DFT results

Calculations on tetragonal Co2FeSi (No. 123) with DFT-r2SCAN yield a product of resistivity and electron mean free path along the least favourable axis of 12.6 ×10⁻¹⁶ Ω m² and a spin polarization of the current of 81 %.

With DFT-r2SCAN, we obtain for tetragonal Ir2MgTi2 (No. 127) an ε″ (interband, 3 eV) of 18 and an ε″ (interband, 5 eV) of 14.

With DFT-r2SCAN, we obtain for monoclinic S4V3 (No. 12) a single-crystal elastic constant C11 of 165 GPa, a single-crystal elastic constant C12 of 38.3 GPa, a single-crystal elastic constant C13 of 49.9 GPa, a single-crystal elastic constant C22 of 151 GPa, a single-crystal elastic constant C23 of 47.4 GPa and a single-crystal elastic constant C33 of 181 GPa.

Calculations on cubic Mo3NPd2 (No. 213) with DFT-r2SCAN yield an enthalpy of formation of -0.24 eV per atom.

Calculations on triclinic C11H8Cl2N2OS (No. 2) with r²SCAN+rVV10 yield a shear modulus G of 5.8 GPa, an E-modulus of 15.0 GPa, a Poisson's ratio (μ) of 0.29, a ρ_calc of 1.67 g/cm^3, a bulk modulus of elasticity of 10.3 GPa and an AU of 3.8.

With r²SCAN shifted to the HSE06 gap, we obtain for rhombohedral CaFNSr (No. 160) a no(589 nm) of 2.16 and a real part of the refractive index for E ∥ c at 589 nm of 2.15.

With DFT-r2SCAN, we obtain for hexagonal Ge3In6Pt5Y7 (No. 174) an average QTAIM atomic volume of Y of 16.0 Å3, an average QTAIM atomic volume of Pt of 26.9 Å3, an average QTAIM atomic volume of In of 24.8 Å3 and an average QTAIM atomic volume of Ge of 22.9 Å3.

With DFT-HSE06, we obtain for rhombohedral Cl6HgPaRb2 (No. 146) a theoretical E_gap of 3.45 eV.